First-principles data

Formula  Symmetry  Method  Mixing energy relative to CaMgO₂ and ZnMgO₂ in the Pmmn structure [meV/atom]
orthorhombic CaZnMg₂O₄  Pmm2, #25  rigid-ion Morse (force field)  62.49